Simulation summary

With HSE06 ΔSCF on r²SCAN+rVV10 geometries, we obtain for a C atom (in C2H5Zn; bonded to 3 H and C) of the adsorbed product of the step O-H* + ZnEt2 → O-ZnEt* + C2H6 on β-Si3N4 (0001) with surface densities of 6.0 nm⁻² for OH and 6.0 nm⁻² for NH (adsorbed at a surface density of 0.67 × 10¹⁴ per cm²) (remark: its lab check passed, but had no case like this; the surface is metastable, as it has a lower form; the product may have lower forms) a C 1s core-level binding energy (CLBE, from the surface's pre-adsorption vacuum level, aligned to one measured peak) of 290.03 eV.

With rev-vdW-DF2, we obtain for H absorbed interstitially just under the Al-terminated Al3Ti(110) surface (H areal density 1.4 nm⁻², energetically preferred site between 2.15 and 5 Å deep) (remark: this method missed its lab check on pure metals) an E_abs = E(host + H) − E(host) − ½ E(H2, gas) of 0.08 eV and an energy relative to adsorbed H of 0.23 eV.

Calculations on Cr on B's site in zinc-blende BP (space group F-43m) (charge -1, no free-carrier scattering) with PBEsol (partly with r²SCAN force constants) + T-matrix and Boltzmann transport (remark: the same calculation in r2SCAN missed its lab check on dopants that give free carriers; from a small supercell, whose images affect the defect strongly) yield a defect concentration for a 10% reduction in lattice thermal conductivity at 300 K of 1.4e+18 per cm³ and a defect concentration for a 50% reduction in lattice thermal conductivity at 300 K of 3.2e+19 per cm³.

With PBEsol ΔSCF on r²SCAN+rVV10 geometries, we obtain for an O atom (bonded to N) of intact adsorbed Co(CO)3(NO) on bare Ir(111) (coverage 0.98 per nm²) (remark: not checked against measurements; at best metastable, as a reacted form is lower; a charge-transfer final state, so the main line may lie higher) a ΔBE(O 1s) vs. O bonded to N in Co(CO)3(NO)(g) (adsorbate-free surface work function Φ added) of -1.86 eV.

Calculations on Co grown on Co(0001) by thermal ALD from cobaltocene and HCOOH (doses: 10 Pa for 2 s then 100 Pa for 10 s, with 5 s purges) with a mean-field microkinetic model on rev-vdW-DF2 (worse than guessing on published processes) (remark: this model missed its lab check; may miss an oxide, with no Hubbard U; the model has no sink for the precursor's carbon, so any that stays limits growth; saturation is unsure, as dense layers rebuild the surface; no growth of Co, with solid C favoured; that may be false, as this functional puts deposition too far uphill) yield a net Co atom uptake per ALD cycle at 100 °C of 0.00 atoms/nm² and a net Co atom uptake per ALD cycle at 200 °C of 0.00 atoms/nm².

Calculations on the complex formed by a nitrogen dopant on an oxygen site and a gallium vacancy (N_O–V_Ga) in beta-gallium sesquioxide (Ga site: 4-fold O coordination, mean distance 1.84 Å, O site: 3-fold Ga coordination, mean distance 1.87 Å, net moment 1 μB (q = +1) and 2 μB (q = 0), metastable geometry for q = +1) with HISS (remark: it has rearranged away from the named sites; the same atoms are lower as another defect; one charge is never the lowest (negative U); one vibration describes it poorly; from an extrapolated curve; such values missed their lab check) yield a Huang-Rhys parameter for charge state 0, from the relaxed geometry of charge state +1 of 95.

Calculations on a C atom (in C8H10O2Ru; bonded to 3 H and C; one of 2 alike) of the adsorbed product of the step Ru(dmbd)(CO)3 → Ru(dmbd)(CO)2* + CO* (dmbd = 2,3-dimethylbutadiene) on pristine Ta(110) (adsorbed at a surface density of 0.81 × 10¹⁴ per cm²) with RPBE ΔSCF on r²SCAN+rVV10 geometries (remark: not checked against measurements; the product may have lower forms; a charge-transfer final state, so the main line may lie higher) yield a core-level C 1s binding-energy shift (relative to C bonded to 3 H and C in gaseous Ru(dmbd)(CO)3, after adding the adsorbate-free surface's work function) of -1.51 eV.

Calculations on an O atom (neighbours Ga at 1.87 Å (which has 4 O), Zn at 1.89 Å (3 O), Zn at 2.06 Å (4 O), Zn at 2.12 Å (4 O); 3.26 Å from the defect) at an O vacancy (charge +2; the missing O was bonded to 2 Ga and 2 Zn; nearest metals Zn at 1.8 Å, Zn at 2.5 Å, Ga at 2.5 Å, Ga at 2.6 Å and Zn at 3.5 Å) in a-InGaZnO4 (low density, 5.24 g/cc) (broadening = 1 eV, energy calibrated to expt. ZnO peak) with LAK with a full core hole on r²SCAN geometries (remark: such values missed their lab check; a learned potential made the glass; includes a lasting rearrangement of the glass) yield an oxygen K-edge photoabsorption onset (defined by σ reaching 0.25 Mb) of 531.94 eV, an E_centroid (O K-edge XAS, 528–548 eV) of 538.87 eV, a 1st peak energy in O K-XANES (of 5 peaks) of 534.5 eV, a position of the 2nd of 5 oxygen K-edge absorption peaks of 537.5 eV, an O K-edge absorption peak energy (3rd of 5 peaks) of 539.8 eV and a location of the 4th of 5 maxima in the O K-edge absorption cross-section of 541.9 eV.

With LAK on r²SCAN geometries, we obtain for an In atom (bonded to 6 O; 2.68 Å from the defect) at interstitial H (charge +1; as a hydroxyl; nearest metals In at 2.7 Å, In at 2.7 Å, In at 2.7 Å, In at 3.2 Å and In at 3.8 Å) in am-In2O3 (remark: such values missed their lab check, which had only other elements; a learned potential made the glass; the structure isn't a minimum in HSE06) a C_Q(¹¹⁵In) of 240 MHz.

With HSE06 on r²SCAN geometries, we obtain for an In atom (bonded to 5 O; 3.56 Å from the defect) at interstitial H (charge -1; as H on metal; nearest metals Zn at 1.6 Å, Ga at 1.9 Å, Ga at 3.0 Å, Ga at 3.1 Å and Ga at 3.2 Å) in In-Ga-Zn oxide (amorphous, 1:2:1 metal atomic ratio) (remark: such values missed their lab check, which had only other elements; a learned potential made the glass; usually not the lowest form at this charge) a C_Q(¹¹⁵In) of 193 MHz.

Calculations on an interstitial magnesium atom (Mg_i) in rutile germanium(IV) oxide (+2 charge state, excluding phonon scattering by free carriers, isotropic average) with PBEsol (partly with r²SCAN force constants) + T-matrix and Boltzmann transport (remark: the same calculation in r2SCAN missed its lab check on dopants that give free carriers; the defect's scattering is probably a little low) yield a lattice heat conductivity for 1 × 10¹⁷ defects per cubic centimetre at 300 K of 44.9 W/m-K, a phonon thermal conductivity at 300 K and a defect density of 1 × 10¹⁸ cm⁻³ of 44.6 W/m-K, a lattice thermal conductivity at 300 K for a defect concentration of 1 × 10¹⁹ cm⁻³ of 41.8 W/m-K, a lattice heat conductivity for 1 × 10²⁰ defects per cubic centimetre at 300 K of 29.5 W/m-K and a phononic thermal conductivity at 300 K with 1 × 10²¹ defects per cubic centimetre of 12.9 W/m-K.

Calculations on the V_W–Cl complex in hexagonal tungsten monocarbide (WC) (space group P-6m2) (Cl in V_W (5 W, 5 C nearby), displaced host C, solution energy with vacancy formation, μ_Cl from Cl2(g), μ_W = elemental W) with PBEsol on rescaled r²SCAN geometries (remark: not checked against measurements) yield a solution energy E_sol excluding zero-point energy of 8.23 eV and a solution energy including r2SCAN zero-point energy of 8.28 eV.

Calculations on the reaction Ti(CH3)2Cp2* + H* → Ti(CH3)Cp2* + CH4* on N/Ti-terminated TiN(100) with optB88-vdW//rev-vdW-DF2 (remark: the same calculation in rev-vdW-DF2 missed its lab check) yield an activation energy Ea (reference: reactants adsorbed separately) of 1.00 eV.

With ωB97X-D3(BJ), we obtain for the protonolysis reaction Ga(CH3)2(NH2)(g) + NH3(g) → Ga(CH3)(NH2)2(g) + CH4(g) a r(Ga–C) of the reacting bond in the first reactant of 1.96 Å, a MBO(Ga–C) for the reacting bond in the first reactant of 1.05, a q(Ga) (Hirshfeld, reactant 1) of 0.51 e, a R_H–N (reacting bond in reactant 2) of 1.01 Å and a Mayer bond index for the H-N bond that reacts in the second reactant of 1.00.

Calculations on Pd_3 on unpassivated Ge(100) p(2×2) (buckled-dimer reconstruction) (best structure found, including reacted configurations) with r²SCAN+rVV10 (remark: an atom lies within the surface; the lowest form lies wholly beneath the top layer; it reacts with the surface, and a lower structure may well be missing) yield a shortest Pd-Pd bond length in the cluster of 2.84 Å, a shortest adsorbate–Ge(surface) distance of 2.44 Å, a Bader net charge on the supported cluster (positive = electron-deficient) of -1.07 e, a Hirshfeld-partitioned net spin moment on the supported cluster of 0.0 μ_B and a cluster/support interaction energy with the isolated cluster kept at its adsorbed geometry (positive for attraction) of 10.69 eV.

With r²SCAN+rVV10, we obtain for rhombohedral diantimony tritelluride (Sb2Te3) (space group R-3m) (tetradymite structure, (0001)[1-100] shear, other stresses relaxed) a minimum phonon frequency over q-points commensurate with a small supercell at a shear strain of 4.4% (excluding acoustic modes at Γ, imaginary given as negative) of 0.90 THz.

Calculations on a Si atom (bonded to 4 F, and to O of the surface) of intact adsorbed SiF4 on amorphous HfO2 with a surface fluorine density of 6.7 nm⁻² (adsorbed at a surface density of 0.84 × 10¹⁴ per cm²) with PBEsol ΔSCF on r²SCAN+rVV10 geometries (remark: not checked against measurements; one small patch, and a learned potential made the glass; the surface is metastable, as it has a lower form; a bond of the surface opens) yield a XPS chemical shift of Si 2p3/2 vs. Si bonded to 4 F in SiF4(g) of -2.44 eV.

Calculations on the reaction Ni* + F* + SiH4(g) → NiH* + SiH3F(g) at a top Ni atom (originally bonded to 5 F) on (110) facet of NiF2 (A = 1.20 nm² per surface cell) with rev-vdW-DF2//r²SCAN+rVV10 (remark: not checked against measurements; its electronic state is in doubt) yield a reaction energy of ligand uptake of -0.56 eV.

With r2SCAN, we obtain for an unsupported 1.42-nm-thick nanosheet with (100) faces, made of cubic Mo3Al (space group Pm-3n) (11-atomic-layer film, mixed Al–Mo termination at each surface) (remark: this method missed its lab check on elements' work functions) a WF of 4.66 eV.

With HSE06, we obtain for V_O–2F complex near the interface of a-ZrO2 on a-Al2O3 (a-Al2O3 side of interface 1, d = 0.1 Å) (remark: one site in one model; shallow levels aren't counted; a nearby site is lower; a lower state of another sort isn't counted; includes a wider rearrangement of the stack; its depth differs with its charge) a preferred charge state for a Fermi level at the valence band top of amorphous ZrO2 of 2 e and a thermodynamically stable charge state for EF at the a-ZrO2 CBM of 0.00 e.

With HISS, we obtain for a V_O–S pair near the amorphous Al2O3/β-Ga2O3(-201) heterointerface (a-Al2O3 side of interface 1, d = 1.1 Å) (remark: one site in one model; a metastable level in HSE06; the passivant doesn't stay bonded at the defect; includes a wider rearrangement of the stack; the same calculation in HSE06 missed its lab check) a thermodynamic transition level ε(+5/+4) relative to the β-Ga2O3 VBM of 1.51 eV and a thermodynamic transition level ε(+4/+3) relative to the β-Ga2O3 VBM of 3.52 eV.

With B3LYP-D4/C-PCM, we obtain for the second transition state in the aqueous oxidation of the Si-H bond of SiH(SiH3)2-H (a cluster model of silicon) by HO2⁻ (no further explicit waters, etchant at 1 mol/L, multistep oxidation; at this point: H-O forms, Si-H breaks and O-O breaks) a distance between the central Si and the leaving H of 1.642 Å and a magnitude of the imaginary wavenumber of 702 1/cm.

Calculations on the gas-phase dissociation Se(OH)(OtBu)⁻ → Se(OH)⁻ + OtBu with ωB97M-V//ωB97X-D3(BJ) (remark: not checked against measurements) yield a D(0 K) of 1.45 eV.

With optB88-vdW//rev-vdW-DF2, we obtain for Al(C2H5)2(dmap) adsorbed on Al-terminated NiAl(100) (dmap: 1-dimethylamino-2-propoxide) (remark: the same calculation in rev-vdW-DF2 missed its lab check) a chemisorption or physisorption energy (negative if bound) of -2.42 eV and an E_form (ref. Al(s), CH4(g), H2O(g), NH3(g), H2(g)) of 3.04 eV.